First-principles data

- 4-formula-unit perovskite SrTiO₃ cell containing 1 W in place of Ti and 1 vacant Sr site, stress-free P1 cell, most stable ordering found, pseudocubic frame with a ≤ b ≤ c, single-domain state at 0 K, strain held fixed: PBEsol (remark: the same calculation in r2SCAN+rVV10 missed its lab check; the cell is polar, so this may be a frozen ferroelectric's response; omits the quantum motion that keeps real SrTiO3 non-polar) minimum principal static relative permittivity 61.8, middle eigenvalue of ε_static 120, static dielectric constant εs (largest principal component) 243